Computed values

At the r2SCAN meta-GGA level, the V_Hf× defect in HfWSi (Pnma) (24-atom cell, from the pure elements) shows a defect formation enthalpy ΔH_f of 4.0 eV.

According to PET-MAD-S 1.6 (machine-learned potential), the V_La× defect in LaAuGa₂ (R3̄m) (32-atom cell, from the pure elements) has a defect formation enthalpy ΔH_f of 3.7 eV.

At the HSE06 hybrid DFT level, a neutral Li interstitial in Cs3PS3 (R3m) (56-atom cell, from the pure elements) shows a defect formation enthalpy ΔH_f of 0.2 eV.

According to DFT-LDA, the V_Ca× defect in CaAgBi (Cmc2₁) (24-atom cell, from the pure elements) (remark: doubtful: it includes the strain energy of another functional's geometry) has a defect formation enthalpy ΔH_f of 2.9 eV.

At the DFT (PBEsol) level, the V_La× defect in La₂Pt₃AgSn₄ (P4̄m2) (30-atom cell, from the pure elements) shows a defect formation enthalpy ΔH_f of 4.2 eV.

At the DFT-LDA level, the Heᵢ× defect in Li₉NS₃ (Pm3̄m) (52-atom cell, from the pure elements) (remark: doubtful: it includes the strain energy of another functional's geometry) shows a defect formation enthalpy ΔH_f of 0.6 eV.

According to MACE-MPA-0 (machine-learned potential), the Oᵢ× defect in In₂Al₅AsSb₆ (Imm2) (28-atom cell, from the pure elements) has a defect formation enthalpy ΔH_f of -1.9 eV.

At the HSE06 hybrid DFT level, the N_C× defect in Ti₅Al₂CN₂ (R3̄m) (40-atom cell, from the pure elements) (remark: doubtful: it includes the strain energy of another functional's geometry) shows a defect formation enthalpy ΔH_f of -1.8 eV.